First-principles data

tetragonal Cd2GeS4(211) (No. 121) / r2SCAN / surface energy γ 0.42 J/m^2
PdSnSe (P213), (100) surface / r2SCAN / surface energy γ 0.66 J/m^2
monoclinic Gd(CN2)Cl (No. 11) / r2SCAN / shear modulus 41 GPa / modulus of elasticity in tension 106 GPa
monoclinic CuVO3 (No. 15) / r2SCAN+U / magnetic moment per atom 0.00 μB/atom
rhombohedral KZn4Sb3O12 (No. 146) / r2SCAN / magnetic moment per atom 0.00 μB/atom
triclinic SrWN3 (No. 1) / r2SCAN / r2SCAN electronic dielectric constant 7.27
ScSbTe3 (R3m) / derived from perturbation theory for the dielectric response (r2SCAN) / refractive index for light polarised along the slowest principal axis 4.48 / average Sb BEC 4.99 e
AgCd2GaTe4 (I-42m) / r2SCAN+rVV10 / magnetic moment per atom 0.00 μB/atom
orthorhombic La2CuAu2 (No. 71) / r2SCAN / ρ 9.99 g/cm3 / ΔE vs. competing phases 113 meV per atom / cohesive energy (E_coh) 4.33 eV atom⁻¹ / DOS at the Fermi level 0.75 per eV per atom
rhombohedral Sc4Ir2Pt (No. 166) / r2SCAN / ρ 9.59 g/cm3 / ΔE vs. competing phases 8 meV per atom / cohesive energy (E_coh) 6.22 eV atom⁻¹ / DOS at the Fermi level 0.50 per eV per atom
rhombohedral Sr6Nb7O21 (No. 148) / G0W0 from r2SCAN / reduction in band dispersion at EF by G₀W₀ corrections to r²SCAN 8 % / G0W0 occupied bandwidth (r2SCAN starting point) 0.85 eV / Fermi-level renormalisation factor Z from single-shot GW on r²SCAN 0.63
orthorhombic LiSrTl4 (No. 63) / r2SCAN / volume per atom 27.4 Å³ per atom
monoclinic CaBiTaO5 (No. 4) / r2SCANh / calculated minimum direct band gap 4.48 eV / calculated fundamental gap including spin–orbit effects 3.92 eV / ρ 7.63 g/cm3 / ΔE vs. competing phases 33 meV per atom
monoclinic Sn3S2Br2 (No. 12) / r2SCAN+rVV10 / shear modulus 15 GPa / modulus of elasticity in tension 39 GPa
rhodochrosite (MnCO3) (R-3c) / r2SCAN / calculated Kane energy EP of the lowest direct interband transition 0.47 eV
rhombohedral Ba3Sc4O9 (No. 148) / G0W0 with spin-orbit coupling / calculated VBM–CBM gap 5.74 eV
monoclinic PrPt8P2(010) (No. 12) / r2SCAN / WF 4.73 eV
orthorhombic Ho3Rh3Ga8(011) (No. 71) / r2SCAN / surface energy γ 1.39 J/m^2
monoclinic Sb2TeS2 (No. 12) / strained cells' stresses (r2SCAN+rVV10) / input longitudinal modulus for the AMSET calculation 38 GPa
ScV2O6 (P1), temperature: 300 / Boltzmann equation in r2SCAN+U (remark: without scattering by spins) / average κ_lat (r2SCAN+U, 300 K) 4.10 W/mK / r2SCAN+U BTE phonon thermal conductivity κph in the direction of poorest heat conduction at 300 K 2.99 W/mK / lattice thermal conductivity anisotropy κ_max/κ_min at 300 K (r2SCAN+U, BTE) 1.61
K2PtSe2 (Immm) / phonons at Γ and the response to a field (r2SCAN+rVV10) / static dielectric constant εs (AMSET input) 8.6 / effective polar-mode energy Epo 19 meV
rhombohedral HgCd4Te5 (No. 160) / Boltzmann equation in r2SCAN+rVV10 / proportion of κ_lat due to interband phonon tunnelling at 300 K (r2SCAN with vdW interactions) 8.47 % / κph anisotropy ratio (max/min, 300 K, r2SCAN-BTE) 1.48 / lattice thermal conductivity along the least conductive direction at 300 K (BTE, r2SCAN) 0.99 W/mK / mean phonon Γ/ω (r2SCAN+vdW, 300 K) 4.7 % / mean κ_lat at T = 300 K obtained by solving the phonon Boltzmann equation with r2SCAN force constants 1.30 W/mK
monoclinic AgMgGaSe3 (No. 8) / HSE06 / calculated minimum direct band gap 1.31 eV / calculated fundamental gap including spin–orbit effects 1.24 eV / ρ 4.74 g/cm3 / ΔE vs. competing phases 26 meV per atom
hexagonal ZnWN2 (No. 186) / r2SCANh (remark: without LO-TO splitting) / top zone-centre optical mode 896 cm^-1
Cu2HgGeTe4 (I-4) / r2SCAN+rVV10 / ΔEf -0.11 eV atom⁻¹
Li2Tl2GeTe4 (Ibam) / r2SCAN+rVV10 / bulk modulus K 20 GPa
rhombohedral Sc3AlO6 (No. 148), temperature: 300, mass of: Sc, mass: 175.0 / Boltzmann equation in r2SCAN, with Sc's mass set to 175 / directionally averaged κL at 300 K from the r2SCAN phonon BTE with one element's mass altered 13.43 W/mK / lattice thermal conductivity along the most conductive direction at 300 K (BTE, r2SCAN, atomic mass of one element changed) 14.07 W/mK / lowest directional κL at 300 K (r2SCAN, phonon BTE, mass of one element altered) 12.14 W/mK / r2SCAN-BTE phonon thermal conductivity anisotropy factor (highest/lowest direction) at 300 K after changing the atomic mass of one element 1.16 / direction-averaged κL at 300 K without isotope scattering (r2SCAN phonon BTE, modified atomic mass for one element) 13.43 W/mK / average phonon linewidth-to-frequency ratio at 300 K from the r2SCAN Boltzmann transport equation with the mass of one element modified 1.41 %
HfTa2 (P63/mmc), (10-10) surface / r2SCAN / surface energy γ 2.13 J/m^2
orthorhombic SrCaGe (No. 62) / r2SCAN with independent particles and HSE06's gap / difference in optical absorption threshold between polarizations 0.73 eV / high-frequency dielectric constant ε∞ in the independent-particle approximation 12.62 / theoretical maximum solar cell efficiency for a film 500 nm thick 26.7 % / linear absorption coefficient at a wavelength of 589 nm 54.64 per μm
InAlSeS2 (Cmc21) / HSE06, with r2SCAN's spin-orbit correction / calculated absorber energy bandgap (Eg) in the photodiode 2.58 eV
rhombohedral AlGeTe3 (No. 148) / a fit to the RPA's screening (on r2SCAN's bands) / range-separation parameter 1.17 Å⁻¹
laurionite (Pb(OH)Cl) / r2SCAN / m*_DOS,e 1.95 m_0 / hole DOS mass 2.46 m_0 / minimum energy separation to the next conduction band for states near the CBM 0.00 eV / minimum directional electron effective mass 0.53 m_0 / largest principal value of the conduction-band effective mass tensor 2.95 m_0 / absolute CBM offset between spin channels 0.00 eV